DFT results

r2SCAN on r2SCAN+rVV10 geometries predicts that a C atom (in C2H6Ga; bonded to 3 H and Ga; C-Ga 1.96 Å) of reacted GaMe3 (split into C2H6Ga (on O) and CH3 (on Ga)) on clean a-InGaZnO4 slab (surface concentration Γ = 0.86 nm⁻²) (remark: one small patch, and a learned potential made the glass; other products may be lower) has a Bader charge of C (ground state) of -0.46 e, a Bader charge of C (with the core hole, counting its charge) of -1.24 e and an adsorbate's gain of Bader electrons with the core hole (which overstates the charge transfer) of 0.16.

r2SCAN on r2SCAN+rVV10 geometries gives a C atom (bonded to H, C and N; one of 2 alike) of intact adsorbed 1,3-dimethylimidazol-2-ylidene on bare TiN(100) (coverage 0.86 per nm²) a Bader charge of C (ground state) of 0.52 e.

r2SCAN on r2SCAN+rVV10 geometries predicts that a C atom (bonded to 3 H and I) of intact adsorbed CH3I on bare Cu(111) slab (surface concentration Γ = 1.14 nm⁻²) has a Bader charge of C (ground state) of -0.23 e, a Bader charge of C (with the core hole, counting its charge) of -1.17 e and an adsorbate's gain of Bader electrons with the core hole (which overstates the charge transfer) of 0.93.

r2SCAN on r2SCAN+rVV10 geometries gives a surface C atom (bonded to 3 Si; level with the surface's top heavy atom; one of 8 alike) of bare 4H-SiC(11-20) a Bader charge of C (ground state) of -2.63 e and a Bader charge of C (with the core hole, counting its charge) of -2.29 e.

r2SCAN on r2SCAN+rVV10 geometries gives a C atom (bonded to H, 2 C and Ru; one of 4 alike) of intact adsorbed tricarbonyl(1,3-cyclohexadiene)ruthenium on Mo(110)-(2×1) with 0.5 ML of O in threefold hollow sites (surface concentration Γ = 0.89 nm⁻²) (remark: at best metastable, as a reacted form is lower) a Bader charge of C (ground state) of -0.15 e, a Bader charge of C (with the core hole, counting its charge) of -1.26 e, an adsorbate's gain of Bader electrons with the core hole (which overstates the charge transfer) of 0.78 and a range of the initial-state C 1s shifts over the like atoms (highest less lowest) of 0.18 eV.

r2SCAN on r2SCAN+rVV10 geometries predicts that a C atom (bonded to 2 H and 2 C) of intact adsorbed CpH on bare RuAl (110) substrate (surface concentration Γ = 1.00 nm⁻²) has a Bader charge of C (ground state) of -0.02 e, a Bader charge of C (with the core hole, counting its charge) of -1.09 e and an adsorbate's gain of Bader electrons with the core hole (which overstates the charge transfer) of 0.66.

r2SCAN on r2SCAN+rVV10 geometries predicts that a C atom (in C5H8O2; bonded to O and 2 C, and to C of the surface) of reacted acetylacetone (enol) (turned into C6H11O2 (with CH3 from the slab, on Si)) on CH3-capped (101) facet of SiO2 in the α-cristobalite phase with 4.9 Si–CH3 bonds per nm² (surface concentration Γ = 0.61 nm⁻²) (remark: other products may be lower) has a Bader charge of C (ground state) of 0.47 e, a Bader charge of C (with the core hole, counting its charge) of -0.59 e and an adsorbate's gain of Bader electrons with the core hole (which overstates the charge transfer) of 0.63.

r2SCAN on r2SCAN+rVV10 geometries gives a C atom (in C2H6Ga; bonded to 3 H and Ga; one of 2 alike) of reacted GaMe3 (split into C2H6Ga (on Si) and CH3 (on Si)) on Si(100)-(2×1), with one H on each dimer atom (coverage 0.85 per nm²) (remark: other products may be lower) a Bader charge of C (ground state) of -0.43 e, a Bader charge of C (with the core hole, counting its charge) of -1.24 e and an adsorbate's gain of Bader electrons with the core hole (which overstates the charge transfer) of 0.35.

r2SCAN on r2SCAN+rVV10 geometries predicts that a C atom (bonded to H and 2 N) of intact adsorbed imidazole on Ru(0001), with a quarter layer of O in hcp hollows (2×2) (coverage 0.99 per nm²) has a Bader charge of C (ground state) of 1.08 e, a Bader charge of C (with the core hole, counting its charge) of -0.23 e and an adsorbate's gain of Bader electrons with the core hole (which overstates the charge transfer) of 0.67.

r2SCAN on r2SCAN+rVV10 geometries predicts that a C atom (bonded to 2 H, C and Al, and to Ir of the surface) of intact adsorbed AlEt3 on bare Ir(111) slab (surface concentration Γ = 0.98 nm⁻²) (remark: partly dissociated, with a bond stretched by over 18%) has a Bader charge of C (ground state) of -0.25 e, a Bader charge of C (with the core hole, counting its charge) of -1.12 e and an adsorbate's gain of Bader electrons with the core hole (which overstates the charge transfer) of 0.72.

r2SCAN on r2SCAN+rVV10 geometries gives a C atom (bonded to H and 3 F) of intact adsorbed CHF3 on clean (0001) face of Al2O3 in the alpha phase (surface concentration Γ = 0.73 nm⁻²) (remark: less sure, as electrons probably drifted into a level that the hole pulls down) a Bader charge of C (with the core hole, counting its charge) of 0.83 e and an adsorbate's gain of Bader electrons with the core hole (which overstates the charge transfer) of 0.25.

r2SCAN meta-GGA predicts that a complex of carbon replacing oxygen and an oxygen monovacancy in monoclinic HfO2 (charge 0, on the O site with 3 Hf at 2.04 to 2.14 Å and the O site with 4 Hf at 2.14 to 2.25 Å, atom: C with 4 Hf at 2.08 to 2.24 Å and 1 O at 2.69 Å, part of the defect) has a Bader charge of C (ground state) of -1.92 e.

r2SCAN on r2SCAN+rVV10 geometries predicts that a C atom (in C6H7; bonded to 3 C, and to Ti of the surface) of reacted Pt(MeCp)Me3 (split into C3H9Pt (on Si and Ti) and C6H7 (on Ti)) on bare, unpassivated (001) surface of the C54 polymorph of TiSi2 (surface concentration Γ = 0.64 nm⁻²) (remark: the thin slab distorts; the surface is metastable, as it has a lower form; other products may be lower) has a Bader charge of C (ground state) of -0.16 e, a Bader charge of C (with the core hole, counting its charge) of -1.25 e and an adsorbate's gain of Bader electrons with the core hole (which overstates the charge transfer) of 0.66.

r2SCAN on r2SCAN+rVV10 geometries predicts that a C atom (bonded to H and 2 C) of intact adsorbed hexafluoroacetylacetone (enol) on clean monoclinic ZrO2(-111) surface (surface concentration Γ = 0.75 nm⁻²) (remark: at best metastable, as a reacted form is lower) has a Bader charge of C (ground state) of 0.11 e, a Bader charge of C (with the core hole, counting its charge) of -1.19 e and an adsorbate's gain of Bader electrons with the core hole (which overstates the charge transfer) of 0.22.

r2SCAN on r2SCAN+rVV10 geometries predicts that a C atom (bonded to 2 H and 2 C) of gaseous ethylbenzene (PhEt) (molecule in vacuo) has a Bader charge of C (ground state) of 0.11 e and a Bader charge of C (with the core hole, counting its charge) of -1.07 e.

r2SCAN on r2SCAN+rVV10 geometries predicts that a C atom (in C4F6; bonded to 2 F and C, and to Si of the surface) of reacted hexafluorobutadiene (inserted into a surface Ge-Si bond) on Si0.5Ge0.5(100)-(2×1), with one H on each dimer atom (coverage 0.82 per nm²) (remark: one random arrangement of the alloy; other products may be lower) has a Bader charge of C (ground state) of 0.64 e, a Bader charge of C (with the core hole, counting its charge) of -0.04 e and an adsorbate's gain of Bader electrons with the core hole (which overstates the charge transfer) of 0.33.

r2SCAN meta-GGA predicts that a complex of carbon replacing oxygen and an oxygen monovacancy in bixbyite In2O3 [Ia-3] (charge 0, atom: C with 4 In at 2.11 to 2.21 Å, part of the defect) has a Bader charge of C (ground state) of -1.33 e.

r2SCAN on r2SCAN+rVV10 geometries gives a C atom (bonded to 3 H and N) of intact adsorbed MeNH2 on bare Rh(111) (coverage 1.01 per nm²) a Bader charge of C (ground state) of 0.30 e, a Bader charge of C (with the core hole, counting its charge) of -0.81 e and an adsorbate's gain of Bader electrons with the core hole (which overstates the charge transfer) of 0.40.

r2SCAN on r2SCAN+rVV10 geometries gives a C atom (in C4H10AlO; bonded to 3 H and Al) of reacted AlMe2(OiPr) (split into C4H10AlFO (with F from the slab, on F) and CH3 (on Si)) on β-Si3N4(0001) with 6.0 F and 6.0 NH per nm² (surface concentration Γ = 0.67 nm⁻²) (remark: other products may be lower) a Bader charge of C (ground state) of -0.74 e, a Bader charge of C (with the core hole, counting its charge) of -1.37 e and an adsorbate's gain of Bader electrons with the core hole (which overstates the charge transfer) of 0.08.

r2SCAN on r2SCAN+rVV10 geometries predicts that a C atom (bonded to 3 H and C) of intact adsorbed acetic acid on bare Co(0001) (coverage 1.19 per nm²) (remark: the hole is probably overscreened in this small cell) has a Bader charge of C (with the core hole, counting its charge) of -1.13 e and an adsorbate's gain of Bader electrons with the core hole (which overstates the charge transfer) of 0.64.

r2SCAN on r2SCAN+rVV10 geometries gives a C atom (bonded to H and 2 C; one of 2 alike) of intact adsorbed MgCp2 on clean NiSi(010) (Pnma setting, b the shortest axis) (surface concentration Γ = 0.89 nm⁻²) (remark: the thin slab distorts; the surface is metastable, as it has a lower form; partly dissociated, with a bond stretched by over 18%; at best metastable, as a reacted form is lower) a Bader charge of C (ground state) of -0.16 e, a Bader charge of C (with the core hole, counting its charge) of -1.29 e, an adsorbate's gain of Bader electrons with the core hole (which overstates the charge transfer) of 0.71 and a range of the initial-state C 1s shifts over the like atoms (highest less lowest) of 0.11 eV.

r2SCAN on r2SCAN+rVV10 geometries gives a C atom (bonded to H, 2 C and Zr; one of 10 alike) of gaseous bis(cyclopentadienyl)dimethylzirconium (ZrCp2Me2) (molecule in vacuo) a Bader charge of C (ground state) of -0.24 e, a Bader charge of C (with the core hole, counting its charge) of -1.29 e and a range of the initial-state C 1s shifts over the like atoms (highest less lowest) of 0.09 eV.